{"compound": "Si: silicon with 1 B and 1 C added, in charge state +1, structure c79efa", "method": "PBEsol", "ΔE vs. initial structure [eV]": -2.37}